When BiLi<sub>2</sub>NaO<sub>4</sub> (space group Fmmm) is calculated with HSE06, the strong-absorption onset (α = 10 μm⁻¹) is 3.073 eV, the reflectance at 589 nm is 14.54 %, the index of refraction n for 589 nm light is 2.233, the extinction coefficient k at 589 nm is 0.000, the index of refraction n for 193 nm light is 1.936 and the extinction coefficient k at 193 nm is 0.915.
We ran mBEEF on a (0 1 0)-oriented Al<sub>4</sub>CuAg<sub>2</sub> surface (space group Imm2) (9.6 Å thick film) and found that its computed band gap is 0.00 eV.
When SnN<sub>2</sub> (space group Pa-3) is calculated with MACE-MPA-0 (machine-learned potential), the formation enthalpy is 0.45 eV atom⁻¹.
We ran PET-OMat-S (machine-learned potential) on SnCu<sub>2</sub>S<sub>2</sub>Se (space group Cmc2<sub>1</sub>) and found that its B<sub>0</sub> is 61 GPa.
We ran TM on hexagonal-diamond Ge (space group P63/mmc) and found that its computed band gap is 0.00 eV.
When a neutral Pt monovacancy (next to 5 Al, 3 Cu and 3 Pt) in Al<sub>3</sub>Cu<sub>3</sub>Pt<sub>4</sub> (space group P3m1) (30 atoms per supercell) is calculated with r2SCAN+SOC, the density of states N(E) averaged over approximately E<sub>F</sub> ± 0.4 eV is 0.362 states/eV per atom.
When RuB (space group P-6m2) is calculated with WC, the density of states N(E) averaged over approximately E<sub>F</sub> ± 0.2 eV is 0.278 states/eV per atom and the ⟨v<sub>F</sub>⟩ is 6.572 10⁵ m/s.
When a (1 0 1)-oriented AlNb<sub>4</sub>B surface (space group P4/mcc) (3.9 Å thick film) is calculated with HSE12, the E<sub>vac</sub> − E<sub>F</sub> is 3.87 eV.
We ran SCAN+rVV10 on a (001) film of PaCl4 (about 8 Å thick) and found that its net magnetic moment μ is 0.20 μB per atom.
When Lu substituting for Mn in Mn3Sn (space group P63/mmc) (1 in 18) is calculated with PBEsol, the density of states N(E) averaged over approximately E<sub>F</sub> ± 0.4 eV is 1.138 states/eV per atom, the spin polarisation near the Fermi level is 20.69 %, the total spin moment per cell is 29.41 μ_B and the largest atomic spin magnetic moment is 2.136 μ_B.
We ran rVV10 on Sb substituting for Te (site 1 of 2) in Hf4SnSe8Te2 (space group P3m1) (1 in 6) and found that its density of states N(E) averaged over approximately E<sub>F</sub> ± 0.4 eV is 0.198 states/eV per atom.
We ran OFR2 on AgAu<sub>2</sub> (space group Pnma) (remark: doubtful: it includes the strain energy of another functional's geometry) and found that its formation enthalpy is -0.06 eV atom⁻¹.
When Ru substituting for Zn (site 2 of 4) in 8H-ZnS (space group P63mc) (1 in 24) is calculated with r2SCAN+D3(BJ)-ATM, the computed widest gap in the density of states around E<sub>F</sub> is 0.504 eV and the computed occupied-unoccupied gap is 0.000 eV. When undoped ZnS (8H, P63mc) is measured, the band gap is 3.83 eV.
We ran r2SCAN on Cu<sub>3</sub>SbTe<sub>4</sub> (space group Pmn2<sub>1</sub>) and found that its density of states N(E) averaged over approximately E<sub>F</sub> ± 0.4 eV is 0.384 states/eV per atom.
We ran r2SCAN on Ga substituting for Ge in SnHfGe2O7 (space group C2) (16.7% Ga) and found that its computed widest gap in the density of states around E<sub>F</sub> is 1.907 eV and its computed occupied-unoccupied gap is 0.714 eV.
We ran r2SCAN on a neutral Pd monovacancy (site 1 of 4) in In<sub>3</sub>Pd<sub>7</sub> (space group C2/m) (30-atom cell, Pd-rich growth conditions) and found that its formation enthalpy is 1.25 eV.
We ran HSE06 on a substitutional Bi impurity at the Te site (site 1 of 3) in MgTe (space group R3m) (site fraction 1/21) and found that its substitutional energy is 2.88 eV.
When a (1 1 0)-oriented Co<sub>4</sub>Cr surface (space group I4/m) (3.9 Å thick film) is calculated with SevenNet-0 (machine-learned potential), the surface energy is 2.51 J/m2.
We ran r2SCAN on a (10-10)-oriented MgCN<sub>2</sub> surface (space group R-3m) (6.6 Å thick film) and found that its ⟨d<sub>NN</sub>⟩ is 1.424 Å, its slab thickness between the outermost nuclei is 6.014 Å and its closest atom–atom distance is 1.182 Å.
We ran HSE06 on a substitutional Bi impurity at the Po site in YPo (space group Fm-3m) (dopant: Bi, 25%) and found that its density of states N(E) averaged over approximately E<sub>F</sub> ± 0.4 eV is 0.495 states/eV per atom.
We ran HSE06 on a neutral native Zn interstitial in Cr<sub>2</sub>ZnTe<sub>4</sub> (space group Fd-3m) (28-atom cell, μ<sub>i</sub> = μ<sub>i</sub>(pure element)) (remark: doubtful: it includes the strain energy of another functional's geometry) and found that its formation enthalpy is 1.25 eV.
We ran PBEsol on a (1 0 0)-oriented GaAg<sub>2</sub>SrSi surface (space group I4mm) (8.9 Å thick film) and found that its E<sub>vac</sub> − E<sub>F</sub> is 3.56 eV.
When a (1 0 0)-oriented Ag<sub>2</sub>BaGe<sub>2</sub> surface (space group I4/mmm) (4.6 Å thick film) is calculated with r2SCAN, the E<sub>vac</sub> − E<sub>F</sub> is 3.34 eV.
When a substitutional Ir impurity at the Ni site (site 2 of 7) in Ni<sub>7</sub>PdGe<sub>4</sub> (space group Pm) (site fraction 1/14) is calculated with PBEsol, the substitutional energy is 0.31 eV.
We ran r2SCAN on the (10-10) surface of CaPd4Ga2Al (space group R-3m) (6.2 Å film) and found that its E<sub>vac</sub> − E<sub>F</sub> is 3.92 eV.
We ran PBEsol on a neutral Sc monovacancy in Fe<sub>4</sub>TaSc (space group F-43m) (24 atoms per supercell) and found that its density of states N(E) averaged over approximately E<sub>F</sub> ± 0.4 eV is 0.952 states/eV per atom, its spin polarisation near the Fermi level is -2.34 %, its total spin moment per cell is 21.52 μ_B and its largest atomic spin magnetic moment is 1.811 μ_B.
When VHf2Se6 (space group P-31m) is calculated with r2SCAN, the density of states N(E) averaged over approximately E<sub>F</sub> ± 0.4 eV is 0.368 states/eV per atom, the spin polarisation near the Fermi level is 67.49 % and the largest atomic spin magnetic moment is 1.509 μ_B.
We ran HSE06 on a (1 0 0)-oriented InAuSr surface (space group Pnma) (11.5 Å thick film) and found that its density of states N(E) averaged over approximately E<sub>F</sub> ± 0.2 eV is 0.529 states/eV per atom.
We ran PBEsol on ordered CdGeP<sub>1.5</sub>As<sub>0.5</sub> (space group C2) and found that its V/N is 22.8 A^3/atom.
We ran r2SCAN on a substitutional Cd impurity at the Zn site in ZnLiKO<sub>2</sub> (space group C2/m) (site fraction 1/6) and found that its substitutional energy is 1.24 eV.
We ran r2SCAN on a neutral Ga monovacancy (site 1 of 2) in ordered Ba<sub>0.5</sub>Sr<sub>0.5</sub>GaAl (space group P4mm) (24 atoms per supercell) and found that its mean outward NN displacement Δr around the defect is -0.096 Å and its largest displacement of a host atom is 0.108 Å.
We ran r2SCAN on GaNi<sub>2</sub>La<sub>2</sub> (space group C2/c) and found that its closest atom–atom distance is 2.578 Å.